{"compound": "ε-InSe", "space_group": "P-6m2", "system": "Y substituting for In (site 2 of 2), 1 in 16", "method": "r2SCAN+rVV10", "substitution energy [eV]": -1.45}
{"compound": "rhombohedral silver nitrate (AgNO3)", "space_group": "R-3c, no. 167", "system": "Cd_Ag, 1 in 6", "method": "r2SCAN meta-GGA", "substitution energy [eV]": -0.58}
{"compound": "tetragonal HfIr2Mg", "space_group": "P4/mmm, no. 123", "system": "Zn_Mg, 1 in 8", "method": "DFT (PBEsol)", "substitution energy [eV]": 0.34}
{"compound": "trigonal SSeTe2W2", "space_group": "P3m1, no. 156", "system": "P_Se, 1 in 4", "method": "SOGGA11", "remark": "doubtful: it includes the strain energy of another functional's geometry", "substitution energy [eV]": 1.03}